compound	case	method	remark	⟨d⟩ of the stretching bonds [Å]	bond-parallel Cartesian force constant k_∥ between the two bonded atoms [eV/Å²]	hydrogen-to-oxygen distance in the hydrogen bond [Å]
hydroxylated α-cristobalite SiO2(101) (single silanols, 4.9 OH/nm²)	band of the O-H stretch of weakly hydrogen-bonded OH bonded to Si (3 modes per cell) at the reacting site before the step Mg-O-H* + HfCl4 → Mg-O-HfCl3* + HCl (earlier: MgCp2 binds at O-H and loses Cp as CpH, then H2O replaces the grafted group's Cp with OH, releasing CpH), A_cell = 1.6 nm²	r2SCAN+rVV10	other bonds also changed, which the equation doesn't show	0.970	46.4	2.34